Simulation summary

Calculations on the neutral tellurium vacancy (VTe) (next to 3 Ge) in ScGe$_2$SbTe$_5$ (No. 156) (36-atom cell) with rVV10 yield a mean outward relaxation of the nearest neighbours around the defect of 0.173 angstrom and a maximum atomic displacement in the host lattice of 0.548 angstrom.
Calculations on the neutral silicon vacancy (VSi) in ZrBeSi (zirconium beryllium silicide) (No. 63) (under +0.75% of biaxial strain in the (10-10) plane (on the ordered crystal's own axes), 24-atom cell) with GGA-PBEsol yield a mean outward relaxation of the nearest neighbours around the defect of -0.140 angstrom and a maximum atomic displacement in the host lattice of 0.170 angstrom.
With GGA-PBE, we obtain for a neutral Ca vacancy (6-fold site) in Ca3BN3 (P4/mmm) (28-atom cell) a mean outward relaxation of the nearest neighbours around the defect of 0.155 angstrom and a maximum atomic displacement in the host lattice of 0.179 angstrom.
Calculations on the neutral molybdenum vacancy (VMo) (site 4 of 4) in Mo$_4$STe$_7$ (No. 156) (36-atom cell) with rev-vdW-DF2 yield a mean outward relaxation of the nearest neighbours around the defect of 0.063 angstrom and a maximum atomic displacement in the host lattice of 0.205 angstrom.
With GGA-PBE, we obtain for the neutral sulfur vacancy (VS) (site 1 of 3) in Zn$_2$SSe (No. 156) (36-atom cell) a mean outward relaxation of the nearest neighbours around the defect of -0.045 angstrom and a maximum atomic displacement in the host lattice of 0.768 angstrom.
With r²SCAN, we obtain for a neutral Si vacancy in C4Si (R-3m) (70-atom cell) a mean outward relaxation of the nearest neighbours around the defect of -0.083 angstrom and a maximum atomic displacement in the host lattice of 0.200 angstrom.
With GGA-PBEsol, we obtain for the neutral oxygen vacancy (VO) (site 2 of 4) in Li$_3$Ti$_8$O$_{16}$ (lithium titanium oxide) (No. 115) (27-atom cell) a mean outward relaxation of the nearest neighbours around the defect of 0.040 angstrom and a maximum atomic displacement in the host lattice of 0.054 angstrom.
Calculations on neutral selenium on the germanium site (SeGe) (next to 1 Se and 2 Te) in SnGeSeTe (No. 6) (32-atom cell) with r2SCAN+rVV10 yield a mean outward relaxation of the nearest neighbours around the defect of 0.340 angstrom and a maximum atomic displacement in the host lattice of 0.542 angstrom.
Calculations on the neutral oxygen vacancy (VO) (next to 2 Ge and 1 Sn) in SnGeO$_4$ (No. 65) (24-atom cell) with GGA-PBEsol yield a mean outward relaxation of the nearest neighbours around the defect of -0.175 angstrom and a maximum atomic displacement in the host lattice of 0.751 angstrom.
With GGA-PBE, we obtain for neutral zinc on the silicon site (ZnSi) in ilmenite-type ZnSiO$_3$ (No. 148) (40-atom cell) a mean outward relaxation of the nearest neighbours around the defect of 0.182 angstrom and a maximum atomic displacement in the host lattice of 0.245 angstrom.
Calculations on a neutral O vacancy in rutile VO2 (P42/mnm) (24-atom cell) with LDA yield a mean outward relaxation of the nearest neighbours around the defect of 0.321 angstrom and a maximum atomic displacement in the host lattice of 0.366 angstrom.
Calculations on the neutral beryllium vacancy (VBe) in Be$_2$YNbSi$_2$ (beryllium yttrium niobium silicide) (No. 164) (24-atom cell) with GGA-PBE yield a mean outward relaxation of the nearest neighbours around the defect of -0.132 angstrom and a maximum atomic displacement in the host lattice of 0.141 angstrom.
Calculations on the neutral oxygen vacancy (VO) (site 1 of 3) in Ta$_2$O$_5$ (tantalum oxide) (No. 12) (28-atom cell) with GGA-PBEsol yield a mean outward relaxation of the nearest neighbours around the defect of -0.248 angstrom and a maximum atomic displacement in the host lattice of 0.259 angstrom.
With r²SCAN, we obtain for the neutral niobium vacancy (VNb) (4-fold site) in intermetallic Nb$_3$Ga$_2$ (No. 127) (30-atom cell) a mean outward relaxation of the nearest neighbours around the defect of -0.113 angstrom and a maximum atomic displacement in the host lattice of 0.118 angstrom.
With GGA-PBEsol, we obtain for neutral selenium on the magnesium site (SeMg) in MgGaAlSe$_4$ (magnesium gallium aluminum selenide) (No. 82) (35-atom cell) a mean outward relaxation of the nearest neighbours around the defect of 0.117 angstrom and a maximum atomic displacement in the host lattice of 0.278 angstrom.
Calculations on the neutral phosphorus vacancy (VP) (site 2 of 4) in GaAlP$_2$ (gallium aluminum phosphide) (No. 1) (32-atom cell) with GGA-PBEsol yield a mean outward relaxation of the nearest neighbours around the defect of -0.240 angstrom and a maximum atomic displacement in the host lattice of 0.325 angstrom.